According to r²SCAN, a La8YSc7O24(02-3) slab in P-1 has a specific surface energy of 1.2 J m-2.